Simulation summary

WC predicts that Cu<sub>3</sub>Se<sub>2</sub> in P4mm (at the lattice parameters of Cu<sub>3</sub>Te<sub>2</sub>) has a DOS near E<sub>F</sub> (about ±0.2 eV) of 0.627 states/eV per atom.